DFT results

formula & case & theory & remark & result \\
\hline
2H-tungsten disulfide & nitrogen-tantalum pair ($\mathrm{N_{S}}$–$\mathrm{Ta_{W}}$), 2H polytype, at the measured lattice, charge -1, Cs symmetry, local vibrational mode: the 3rd highest of 4 & r²SCAN & - & mode kinetic energy fraction on the defect N 0.96; polar angle θ of the displacement relative to c (defect N) 89 degrees \\
pristine Co(0001) & ordered monolayer of the carboxylic acid C7HF5O2 (R-COOH → RCOO* + ½ H2, R = pentafluorophenyl), 2.72 × 10¹⁴ molecules/cm², 1 per cell & BEEF-vdW on rev-vdW-DF2 geometries & not checked against measurements & energy change per molecule on reaction of the gas with the uncoated surface (negative if energy is released) -1.02 eV; work function of the bare surface 5.14 eV \\
beta-silicon nitride & carbon-titanium pair ($\mathrm{C_{Si}}$–$\mathrm{Ti_{Si}}$), charge -1, spin 1/2, about Cs symmetry, nucleus: Si with 4 N at 1.68 to 1.76 Å, 3.01 Å from the atom with the most spin, mean of 2 alike & HSE & - & spin density integrated over the atom's Voronoi cell 0.009 electrons; local s-channel spin population (PAW-sphere projection) 0.001 electrons; site-projected net spin of p character (PAW sphere) 0.001 electrons; N$_d$↑ − N$_d$↓ in the atom's PAW sphere 0.002 electrons \\
a-InGaZnO (In:Ga:Zn = 2:1:1) & O atom (bonded to 2 In and 1 Ga; to 3 In and 1 Ga without the defect; 2.42 Å from the defect) at an O vacancy holding two H (charge 0; as two H on metals; the missing O was bonded to 1 In, 2 Ga and 1 Zn; nearest metals Ga at 1.7 Å, Zn at 1.8 Å, In at 2.2 Å, Ga at 3.1 Å and In at 3.7 Å) & HSE06 on r2SCAN geometries & such values missed their lab check; a learned potential made the glass & ¹⁷O NMR quadrupolar coupling parameter C_Q 6.31 MHz \\